Computed values

r2SCAN+D4 gives Sc2CHF (P3m1) a magnetic moment of 0.00 μB/atom.
r²SCAN gives PbNdMgOsO6 (P2_1) (remark: 4f moments left out) a largest local moment of 1.31 Bohr magnetons, a spontaneous magnetization of 0.00 T and an energy change from FM to the most stable non-FM ordering of -42 meV per magnetic atom.
r²SCAN gives the (221) surface of VPt3 (Pm-3m) a vacuum work function of 4.86 eV.
r2SCAN+rVV10 gives K7P3 (P6_3/mmc) (spin-paired calculation) an E_f of -0.39 eV atom⁻¹.
r²SCAN gives AgAlTe2 (I-42d) an E_f of -0.44 eV atom⁻¹.
r²SCAN predicts that Cr2ReC (R-3m) has an average volume per atom of 10.9 A^3/atom.
r2SCAN+rVV10, Reuss's bound at 300 K gives Sr8CoBi3N3 (P4/mmm) a bulk modulus (Reuss bound) at 300 K calculated with r²SCAN of 45.5 GPa.
r²SCAN gives TiPd3Si3 (P6_3/mmc) a calculated band gap of 0.00 eV.
r²SCAN predicts that the (01-15) surface plane of Th2Mn3Al (R-3m) has a surface energy per unit area of 1.37 J/m².
diffusion Monte Carlo on cohesion (with LDA's fixed nodes, against r2SCAN) gives Be2SeS (I-42d) a cohesive energy correction ΔE_coh from diffusion quantum Monte Carlo of -0.16 eV atom⁻¹.
r²SCAN gives ZnAlGeN3 (P2_1) a crystallographic density Dx of 5.18 g/cm3, an energy above the convex hull of competing phases of 5 meV per atom and a crystal binding energy relative to isolated atoms of 4.65 eV atom⁻¹.
r²SCAN predicts that SrHgHf2O6 (Cmcm) has an average volume per atom of 13.2 A^3/atom.
r2SCAN+rVV10 gives Ho2CrO2S4 (P2_1/m) a crystallographic density Dx of 5.38 g/cm3 and an energy above the convex hull of competing phases of 62 meV per atom.
r²SCAN gives the (0001) surface plane of FeRu (P6_3/mmc) a surface energy per unit area of 2.25 J/m².
r²SCAN gives Cd5Mn2Fe8Ga6S28 (P1) a K0 of 39 GPa.
r²SCAN predicts that Li5N (C2/m) has an average volume per atom of 14.4 A^3/atom.
r²SCAN gives CrTa11N12 (P-62m) an average volume per atom of 11.2 A^3/atom.
GGA-PBEsol gives the (105) surface plane of MgV2Pd2 (I4/mmm) a surface energy per unit area of 1.77 J/m².
r²SCAN gives Ba2HfNbTe6 (P3) an E_f of -1.26 eV atom⁻¹.
r2SCAN+rVV10 gives AuSbS3 (P31m) a crystallographic density Dx of 5.50 g/cm3, an energy above the convex hull of competing phases of 117 meV per atom and a crystal binding energy relative to isolated atoms of 3.25 eV atom⁻¹.
r²SCAN gives the (102) surface plane of MnNi2 (I4/mmm) a surface energy per unit area of 2.18 J/m².
r2SCAN+rVV10 gives NiSn2Te3 (P2_1/m) a magnetic moment of 0.00 μB/atom.
HSE predicts that Al4Ge3SiSe4 (P3m1) has a calculated smallest valence-to-conduction band separation at the same k-point of 1.32 eV and a calculated band-gap energy (incl. SOC) of 0.58 eV.
r²SCAN gives ScInN (P3m1) a magnetic moment of 0.00 μB/atom.
r²SCAN predicts that MnFeAl3Si (P4_2/mnm) has a crystallographic density Dx of 4.93 g/cm3, an energy above the convex hull of competing phases of 63 meV per atom, a crystal binding energy relative to isolated atoms of 4.11 eV atom⁻¹ and a DOS at EF of 0.14 per eV per atom.
r²SCAN gives La4Zn5P (P-1) (remark: the magnetic order is undecided) a magnetic moment of 0.01 μB/atom.
HSE predicts that Hg2W9O27 (Cm) has a magnetic moment of 0.00 μB/atom.
r2SCAN+U gives NiFeHTeO6 (P21) an average volume per atom of 9.8 A^3/atom.
r²SCAN gives CaAg2HfO4 (Pbcm) a crystallographic density Dx of 6.73 g/cm3, an energy above the convex hull of competing phases of 17 meV per atom and a crystal binding energy relative to isolated atoms of 5.52 eV atom⁻¹.
r2SCAN+rVV10 predicts that LaMg2MnGaP4 (P2_1/m) has a crystallographic density Dx of 4.34 g/cm3, an energy above the convex hull of competing phases of 242 meV per atom, a crystal binding energy relative to isolated atoms of 3.86 eV atom⁻¹ and a DOS at EF of 0.21 per eV per atom.
r2SCAN+DMFT at 600 K with a fixed double counting gives AcCo2Si2 (I4/mmm) (double counting: fixed, bands: r2scan, kelvin: 600) a proportion of states on the magnetic ions at the poorer edge of the DMFT band gap, defined as 0 if the gap is absent or set by a broad band of 0.00 %.
r²SCAN predicts that CoBe3O (P-4m2) has a crystallographic density Dx of 4.09 g/cm3, a crystal binding energy relative to isolated atoms of 4.81 eV atom⁻¹ and a DOS at EF of 0.202 per eV per atom.